First-principles data

Within BEEF-vdW, MgAg2HfSe4 (I-4) is found to have a softest optical mode frequency at q = 0 (negative if unstable) of 24.98 cm-1.
CuAlS2 (copper aluminium disulphide) (Fdd2) was studied in LDA, where its calculated band gap equals 1.7 eV. When CuAlS2 (chalcopyrite, I-42d) is measured, the band gap is 3.6 eV.